First-principles data

(O₂)_i in a-In₂O₃, at a site beside a void where it rests at charge 0 as a triplet O2 molecule, with O bonded to no metal, and O bonded to In at 2.62 Å, Fermi level at the conduction band minimum, against O2 gas by HISS (remark: a learned potential made the glass; not checked against measurements, and a related check on crystals missed; without dispersion; one site in one model) => ΔEf (charge 0) 1.36 eV, ΔEf (charge -1) 0.94 eV, ΔEf (charge -2) -0.15 eV
B3-type AlN with cation-site occupancies of 12.5% Mg and 12.5% Ti, stress-free, one quasi-random Al36Mg6Ti6N48 cell by HSE06 on r2SCAN+rVV10 geometries (remark: not checked against measurements) => valence band offset relative to the wurtzite phase (anion-aligned) -0.29 eV, CBM offset from the wurtzite phase with alignment at the anions 0.10 eV
gaseous HfCl3(OAc)⁺, doublet, cation of: (acetato)trichlorohafnium by ωB97X-D3(BJ) => maximum Cl-Hf-O angle 134 deg, angle subtended at Hf by two O atoms 63 deg
gas-phase dissociative electron attachment e⁻ + Si(tBu)Cl2 → Si(tBu)Cl + Cl⁻ by CCSD(T)//ωB97X-D3(BJ) (remark: not checked against measurements) => thermodynamic threshold energy at 0 K -0.14 eV
the gas-phase dissociation AlF(OH)2⁺ → Al(OH)2⁺ + F by ωB97M-V//ωB97X-D3(BJ) (remark: not checked against measurements; a structure keeps a stray imaginary mode) => dissociation energy (T = 0 K) 2.52 eV
a-In–Ga–Zn–O with cation ratio In:Ga:Zn = 5:1:3, defect-free by LAK ΔSCF on r2SCAN geometries (remark: such values missed their lab check; a learned potential made the glass) => change in the mean binding-energy difference O 1s less In 3d (relative to crystalline In2O3, highest of 4 quenched samples) 0.08 eV, between-sample variability (1 s.d.) of the shift in the mean O 1s binding energy referenced to In 3d, for 4 quenched samples 0.06 eV, change in the mean binding-energy difference O 1s less Zn 2p (relative to crystalline ZnO, mean over 4 quenched samples) -0.49 eV, change in the mean binding-energy difference O 1s less Zn 2p (relative to crystalline ZnO, lowest of 4 quenched samples) -0.58 eV, change in the mean binding-energy difference O 1s less Zn 2p (relative to crystalline ZnO, highest of 4 quenched samples) -0.37 eV, between-sample variability (1 s.d.) of the shift in the mean O 1s binding energy referenced to Zn 2p, for 4 quenched samples 0.09 eV
H in place of O in a stack of (001) monoclinic HfO₂ between (001) TaN electrodes, 2.3 Å from the electrode's outer plane at interface 1, at a site bonded to 2 Hf + 1 Ta, 7.5×10¹³ per cm² by HSE06 (remark: one site in one model; the defect moves or rebonds away from this site; includes a wider rearrangement of the stack; not checked against measurements) => ΔEf at the gate-electrode Fermi level, H₂ and O₂ molecules as references 4.92 eV
amorphous In-Ga-Zn oxide (In:Ga:Zn = 2:1:1), O atom (bonded to 1 In, 1 Ga and 1 Zn; 3.61 Å from the defect) at an O vacancy (charge +2; the missing O was bonded to 3 In and 1 Zn; nearest metals In at 2.2 Å, In at 2.2 Å, In at 2.4 Å, Zn at 2.9 Å and In at 3.6 Å) by HSE06 on r2SCAN geometries (remark: such values missed their lab check; a learned potential made the glass; includes a lasting rearrangement of the glass) => ¹⁷O quadrupolar coupling constant C_Q 4.77 MHz
gas-phase electron-impact dissociative ionization e + InCl₃(PH₃) → InCl₃⁺ + PH₃ + 2e by r2SCAN-D4//ωB97X-D3(BJ) (remark: not checked against measurements) => thermodynamic threshold energy at 0 K 11.49 eV
baddeleyite-type HfO₂, substitutional gold impurity at the hafnium site, net spin 0 μB at charge -1 and 1 μB at charge -2 by HISS => offset ΔQ of the potential energy curve minima for charge states -1 and -2 2.69 amu^½ Å, maximum displacement of any atom between the q = -1 and q = -2 geometries 0.17 Å
reaction Ti(N(CH3)2)3(Cp)* + H* → Ti(N(CH3)2)3* + CpH* on Si-terminated C54-TiSi2(111) by rev-vdW-DF2 (remark: this method missed its lab check; the saddle is only one stage's, and another may be higher; DFT didn't follow the whole path) => energy barrier measured from the isolated adsorbed reactants 1.98 eV
reactant complex of the gas-phase insertion Ru(CH3)Cp(CO)2 + SiH2 → Ru(SiH2CH3)Cp(CO)2, singlet by PBE0-D3(BJ)//ωB97X-D3(BJ) (remark: not checked against measurements) => enthalpy relative to the separated reactants at 298 K -73.8 kJ/mol